DFT results

At the r2SCAN meta-GGA level, a (100) slab of As3CuGe2 [Imm2] (4.0 Å film) shows an E_vac − E_VBM of 4.85 eV.
At the DFT (PBEsol) level, a (100) slab of Ta-Nb-Al compound TaNb2Al9 [C2/m] (8.6 Å film) shows an electronic density of states near the Fermi level (within about 0.2 eV) of 0.810 states/eV per atom.
At the HSE06 hybrid DFT level, a boron-on-iron substitution (site 1 of 2) in iron oxide Fe3O4 [Amm2] (1 in 18) shows a total spin moment ms of the cell of 5 μ_B and a maximum atom-resolved spin moment of 4.093 μ_B.
According to DFT (PBEsol), the (100) surface of Cd4MnS4Se [I-4] (13.8 Å film) has a net magnetic moment μ of 0.50 μ_B/atom.
At the DFT (PBEsol) level, a neutral Au-on-Ag antisite (site 3 of 7) in Au3Ag7In2 [P3m1] (48-atom cell, from the pure elements) shows a ΔEf of -0.14 eV.
According to SCAN+rVV10, ordered Al0.6In0.4P0.4Sb0.6 [Imm2] (remark: doubtful: it includes the strain energy of another functional's geometry) has an enthalpy of formation of -0.29 eV atom⁻¹.
According to DFT (PBEsol), a (010) slab of sodium gold cobalt oxide Na2AuCoO4 [Amm2] (7.2 Å film) (remark: not the ground state) has a maximum atom-resolved spin moment of 1.514 μ_B.
At the r2SCAN meta-GGA level, a neutral Sr vacancy in SrY3In4 [P4/mmm] (32-atom cell) shows an average outward relaxation of the first-neighbor shell around the defect of -0.239 Å and a largest host-atom relaxation distance of 0.239 Å.
According to r2SCAN meta-GGA, a (10-11) slab of beta-NTa2 (6.7 Å film) has a work function φ of 3.62 eV.
According to optB86b-vdW, a scandium-on-hafnium substitution (15-fold site) in hafnium titanium palladium arsenide Hf2TiPd4As4 [P1] (1 in 6) has a theoretical energy separation between the highest filled and lowest empty states of 0.000 eV.
According to PET-OMat-S (machine-learned potential), a neutral N vacancy (site 4 of 4) in Hf2Zr5C3N4 [Cm] (42-atom cell, from the pure elements) has a ΔEf of 3.16 eV.
According to DFT (PBEsol), a neutral Ga vacancy in CrGaB2O6 [R-3] (40-atom cell, from the pure elements) has a ΔEf of 5.68 eV.
At the PET-MAD-S 1.6 (machine-learned potential) level, ScPtAg [P4/nmm] shows a C44 of 38.05 GPa and a Poisson's ratio (Hill) of 0.351.
At the DFT-LDA level, a (100) slab of Ba2HIO [C2/m] (12.2 Å film) (remark: doubtful: it includes the strain energy of another functional's geometry) shows a surface energy per unit area of 0.38 J/m^2.
At the HISS level, a (010) slab of GeS2 [Fdd2] (9.4 Å film) shows an EA of 4.30 eV.
According to SCAN+rVV10, an iron-on-chromium substitution in Ti-Cr compound TiCr [P6_3/mmc] (1 in 18) (remark: doubtful: it includes the strain energy of another functional's geometry) has a ΔE_sub of -0.89 eV.